compound & symmetry & functional & E$_{f}$ [eV atom⁻¹] \\
\hline
zinc scandium indium telluride (ZnScInTe$_{3}$) & Cmcm & r2SCAN+rVV10 & -0.81 \\
samarium ruthenium silicide (Sm$_{2}$Ru$_{3}$Si$_{5}$) & P4/mnc & r2SCAN & -0.89 \\
intermetallic Ba$_{8}$Ag$_{2}$Ga & Cm & r2SCAN & -0.12 \\
yttrium palladium platinum boride (Y$_{2}$Pd$_{4}$Pt$_{2}$B) & I4/mmm & r2SCAN & -0.95 \\
barium gold gallium germanide (BaAuGa$_{2}$Ge) & I4mm & r2SCAN & -0.58 \\
intermetallic Mg$_{2}$AgAl$_{2}$ & C2/m & r2SCAN & -0.02 \\
sodium thallium chromium oxide (Na$_{3}$Tl$_{3}$CrO$_{8}$) & R$\bar{3}$m & r2SCAN & -1.35 \\
nickel arsenide (Ni$_{2}$As$_{3}$) & R$\bar{3}$c & r2SCAN & -0.20 \\
C$_{7}$H$_{6}$ClNS & P2$_{1}$/c & r2SCAN+rVV10 & -0.06 \\
C12H28Cs2MgN12O22 & P-1 & r2SCAN+rVV10 & -0.97 \\
yttrium indium telluride (Y$_{3}$InTe$_{2}$) & Immm & r2SCAN+rVV10 & -1.27 \\
thallium holmium scandium selenide (Tl$_{3}$Ho$_{2}$ScSe$_{6}$) & C2/m & r2SCAN+rVV10 & -1.55 \\